Calculated properties

Within PET-OMat-S (machine-learned potential), C2 Cu1 Sb1 Ti4 (space group No. 187) is found to have a wavenumber of the lowest-lying optical phonon at the Brillouin zone centre (negative if imaginary) of 71.71 1/cm.
Within DFT-r2SCAN, As2 Ga1 In2 P1 (space group No. 8) is found to have a wavenumber of the lowest-lying optical phonon at the Brillouin zone centre (negative if imaginary) of 61.58 1/cm, a direction-averaged lattice contribution to the thermal conductivity at room temperature of 20.49 W/m·K and a direction-averaged lattice contribution to the thermal conductivity at room temperature with every element isotopically pure of 20.58 W/m·K.
Ga1 Mg1 Ta1 Zn1 (space group No. 119) was studied in MACE-MPA-0 (machine-learned potential), where its wavenumber of the lowest-lying optical phonon at the Brillouin zone centre (negative if imaginary) equals 113.3 1/cm.
Within DFT-PBEsol, Rb2LiBi (space group Cmcm) is found to have a wavenumber of the lowest-lying optical phonon at the Brillouin zone centre (negative if imaginary) of 39.50 1/cm.
As measured, Lu2Si2O7 (C2/m) has a refractive index of 1.74 (Ce-doped). β-Lu2Si2O7 (at 4 GPa) was studied in DFT-PBEsol, where its wavenumber of the lowest-lying optical phonon at the Brillouin zone centre (negative if imaginary) equals 88.14 1/cm, its direction-averaged optical dielectric constant equals 3.343 and its long-wavelength refractive index n_∞ averaged over polarisation directions equals 1.828.
Y2RuNiZn (space group Imm2) was studied in MACE-MPA-0 (machine-learned potential), where its wavenumber of the lowest-lying optical phonon at the Brillouin zone centre (negative if imaginary) equals 91.21 1/cm.
Cu1 Pd1 Zn2 (space group No. 123) was studied in DFT-HSE06, where its wavenumber of the lowest-lying optical phonon at the Brillouin zone centre (negative if imaginary) equals 130.3 1/cm.
Br1 Sb1 Te1 (space group No. 156) (in the unit cell of TeAsBr) was studied in PET-OMat-S+D3(BJ) (machine-learned potential), where its wavenumber of the lowest-lying optical phonon at the Brillouin zone centre (negative if imaginary) equals 83.25 1/cm.
Within DFT-r2SCAN, Cd1 O6 Ta2 (space group No. 44) is found to have a wavenumber of the lowest-lying optical phonon at the Brillouin zone centre (negative if imaginary) of 67.92 1/cm, a direction-averaged optical dielectric constant of 5.142 and a long-wavelength refractive index n_∞ averaged over polarisation directions of 2.268.
Within PET-OMAD-S+D3(BJ) (machine-learned potential), SrGaH5 (space group F-43m) is found to have a wavenumber of the lowest-lying optical phonon at the Brillouin zone centre (negative if imaginary) of -302.3 1/cm.
Ag2 Ge1 S1 Te2 (space group No. 36) was studied in DFT-PBEsol, where its wavenumber of the lowest-lying optical phonon at the Brillouin zone centre (negative if imaginary) equals 24.52 1/cm, its direction-averaged lattice contribution to the thermal conductivity at room temperature equals 0.577 W/m·K and its direction-averaged lattice contribution to the thermal conductivity at room temperature with every element isotopically pure equals 0.579 W/m·K.
Within DFT-PBEsol, GaAl2N3 (space group I4/mmm) (at 20 GPa) is found to have a wavenumber of the lowest-lying optical phonon at the Brillouin zone centre (negative if imaginary) of 218.0 1/cm, a direction-averaged lattice contribution to the thermal conductivity at room temperature of 51.92 W/m·K, a κ_L perpendicular to c at room temperature of 58.31 W/m·K and a direction-averaged lattice contribution to the thermal conductivity at room temperature with every element isotopically pure of 52.53 W/m·K.